Within r²SCAN+rVV10, a top Zr atom (originally bonded to already come out onto the surface, 6.4 Å from its site, and has 6 F) carrying 1 Me2amd (the surface has 1 F fewer; Me2amd = N,N'-dimethylacetamidinate) on fluorinated monoclinic ZrO<sub>2</sub>(-111) surface at a F coverage of 18.0 nm⁻² (rebuilt surface, 1.33 nm² simulation cell) (remark: includes a rearrangement of the surface; the surface has many rebuilt forms, and lower ones may exist; the surface is metastable, as it has a lower form) is found to have a Bader charge q of the zirconium atom of 2.71 e, a total net charge on the ligands (Bader) of -0.40 e, an outward atomic displacement of Zr of -0.45 angstrom, a minimum Zr-surface bond length of 2.13 angstrom and a residual coordination number of the Zr atom to the surface of 3.